Simulation summary

* amorphous Al<sub>2</sub>O<sub>3</sub> bearing 7.2 fluorine atoms per square nanometer, reaction F* + HfCl4 → Cl* + HfFCl3 at a full inhibitor layer of aniline (bound by aniline → aniline*; 0.9 per nm²), 1.11 nm² cell: r²SCAN+rVV10 (remark: one patch of a glass that a learned potential made; the slab has a lower form) r‡(Hf–F) for the reacting atoms 2.15 angstrom, r‡(Cl–Al) for the reacting atoms 2.99 angstrom, r‡(Hf–Cl) for the reacting atoms 2.49 angstrom, r‡(F–Al) for the reacting atoms 1.73 angstrom
* bare (111) face of copper, (2,4-dimethylpentadienyl)(ethylcyclopentadienyl)ruthenium adsorbed on a full inhibitor layer of 3-hexyne (bound by hexyne → C6H9* + ½ H2; 2.7 per nm²), less one molecule per cell,, 1.48 nm² cell: transition-state theory on optB88-vdW//r²SCAN+rVV10 (remark: not checked against measurements; with estimated vibrations) Arrhenius activation energy E<sub>a</sub>,des for desorption of the intact molecule, T = 250 °C 1.00 eV, log10 of the molecular desorption rate constant in s⁻¹ at 150 °C 7.0, log10 of the molecular desorption rate constant in s⁻¹ at 250 °C 9.3, log10 of the molecular desorption rate constant in s⁻¹ at 350 °C 10.8